First-principles data

Compound  Space group  Case  expt.  Functional  Remark  Result
O6 Pb2 Ti1 Zr1  Cm  neutral vacancy on the O sublattice (V_O) (next to 1 Ti and 1 Zr), cell size N_atoms = 30  -  HSE06 hybrid DFT  -  calculated largest spacing between adjacent energy levels near the Fermi level 1.718 eV; calculated energy gap between occupied and unoccupied states 1.559 eV
As1 Ga2 P1  P3m1  neutral vacancy on the P sublattice (V_P), cell size N_atoms = 36  undoped GaP0.5As0.5 (alloy, F-43m): band gap 2.05 eV  DFT (PBE)  -  calculated largest spacing between adjacent energy levels near the Fermi level 0.258 eV; calculated energy gap between occupied and unoccupied states 0.000 eV
Ba1 O3 Ti1  Pmm2  -1% biaxial strain in the (100) plane  Ba1 O3 Ti1 (P4mm): band gap 3.3 eV (n-type)  DFT-LDA  -  calculated largest spacing between adjacent energy levels near the Fermi level 1.787 eV; calculated energy gap between occupied and unoccupied states 1.787 eV
Ga1 N3 Sc2  P3̄m1  substitutional Cd impurity at the Ga site (Cd_Ga), on 1 of 4 sublattice sites  -  DFT (PBE)  -  calculated largest spacing between adjacent energy levels near the Fermi level 0.812 eV; calculated energy gap between occupied and unoccupied states 0.000 eV
Mo3 S6 Se2 W1  P3m1  substitutional Sb impurity at the Se site (Sb_Se) (next to 3 W), on 1 of 6 sublattice sites  -  PBE+D3(BJ)  doubtful: the moment doesn't fit the electron count, so bands are partly filled on this k-mesh  calculated largest spacing between adjacent energy levels near the Fermi level 0.333 eV; calculated energy gap between occupied and unoccupied states 0.000 eV
Ge1 Si5  P1̄  substitutional Sb impurity at the Ge site (Sb_Ge), on 1 of 4 sublattice sites  -  optB88-vdW  -  calculated largest spacing between adjacent energy levels near the Fermi level 0.668 eV; calculated energy gap between occupied and unoccupied states 0.000 eV
Mg1 Mn3 Te4  P4̄m2  neutral Mn antisite on the Mg site (Mn_Mg), cell size N_atoms = 32  -  DFT (PBEsol)  -  calculated largest spacing between adjacent energy levels near the Fermi level 1.101 eV; calculated energy gap between occupied and unoccupied states 1.101 eV
ilmenite-type ZnGeO₃  -  substitutional Si impurity at the Ge site (Si_Ge), on 1 of 8 sublattice sites  -  HSE06@PBE  -  calculated largest spacing between adjacent energy levels near the Fermi level 4.451 eV; calculated energy gap between occupied and unoccupied states 4.451 eV
Cd2 S1 Se1  P4̄m2  substitutional I impurity at the Se site (I_Se) (site 2 of 2), on 1 of 6 sublattice sites  -  DFT (PBEsol)  -  calculated largest spacing between adjacent energy levels near the Fermi level 0.691 eV; calculated energy gap between occupied and unoccupied states 0.000 eV
high-temperature tetragonal NbPO₅  -  -  -  HSE06@PBE  -  calculated largest spacing between adjacent energy levels near the Fermi level 5.308 eV; calculated energy gap between occupied and unoccupied states 5.308 eV
Cd1 Hg3 I8  P4̄2m  neutral vacancy on the I sublattice (V_I) (next to 1 Cd and 1 Hg), cell size N_atoms = 24  -  HSE06@PBE  doubtful  calculated largest spacing between adjacent energy levels near the Fermi level 0.867 eV
In1 S1  Pnnm  -  band gap 1.9 eV (orthorhombic)  DFT (PBE)  -  calculated largest spacing between adjacent energy levels near the Fermi level 1.474 eV; calculated energy gap between occupied and unoccupied states 1.474 eV
Mg1 Te5 Zn4  Cm  neutral vacancy on the Zn sublattice (V_Zn) (site 3 of 4), cell size N_atoms = 30  -  DFT-LDA  doubtful  calculated largest spacing between adjacent energy levels near the Fermi level 0.995 eV
Mg2 O3 Zn1  I4/mmm  -  -  DFT (PBE)  -  calculated largest spacing between adjacent energy levels near the Fermi level 2.462 eV; calculated energy gap between occupied and unoccupied states 2.462 eV
Al2PAs  R3m  -  -  HSE06+D3(BJ)  -  calculated largest spacing between adjacent energy levels near the Fermi level 2.050 eV; calculated energy gap between occupied and unoccupied states 2.050 eV
willemite-II Si3N4  I-43d  -  Si3N4 (amorphous): band gap 5.0 eV (stoichiometric)  DFT (PBEsol)  -  calculated largest spacing between adjacent energy levels near the Fermi level 3.959 eV; calculated energy gap between occupied and unoccupied states 3.959 eV